{"formula": "Zr4Cu3P8", "sg": "P-4m2", "xc": "r2SCAN meta-GGA", "absorption cross section per unit volume of a small sphere in water from 400 to 700 nm [μm²/μm³]": 13, "absorption cross section per unit volume of a small sphere in water from 700 to 1350 nm [μm²/μm³]": 4.6}
{"formula": "C10H14CdN4O4", "sg": "P-1", "xc": "r2SCAN+rVV10", "energy separation between the two highest valence bands [eV]": 0.17}
{"formula": "europium polonide", "sg": "Fm-3m", "xc": "r2SCAN+rVV10", "Eu 5d PDOS at EF (states/eV/Eu atom)": 0.039, "Eu 4f PDOS at EF (states/eV/Eu atom)": 0.20, "Po 6p PDOS at EF (states/eV/Po atom)": 0.024}
{"formula": "Ac2NiNpO8", "sg": "P-1", "xc": "r2SCAN+U", "V/N [Å3/atom]": 15}
{"formula": "KFeIrO6", "sg": "C2", "xc": "r2SCAN+U", "splitting between the top valence band and the next same-spin band [eV]": 0.22}
{"formula": "Sr2MgRhZn6", "sg": "R-3m", "xc": "r2SCAN meta-GGA", "reflectivity at 450 nm [%]": 50, "reflectivity at 550 nm [%]": 60, "reflectivity at 633 nm [%]": 72, "reflectivity at 650 nm [%]": 72}
{"formula": "C14H17N3S", "sg": "P-1", "xc": "r2SCAN+rVV10 shifted to the HSE06 gap", "static refractive index n(0)": 2.02, "high-frequency relative permittivity": 4.07, "refractive index at 589 nm": 2.50, "birefringence in the long-wavelength limit": 0.897, "birefringence Δn at 589 nm": 1.875, "photon energy hν at the 1 per micron onset of direct absorption [eV]": 2.43}
{"formula": "Sr3La4O9", "sg": "Cc", "xc": "r2SCAN meta-GGA", "V/N [Å3/atom]": 16}